{"formula": "LaSc2Al2", "sg": "P4/mbm", "case": "(100) surface, 4.3 Å film", "xc": "r2SCAN+D3(BJ)-ATM+SOC", "average DOS within approximately ±0.2 eV of the Fermi level [states/eV per atom]": 1.426}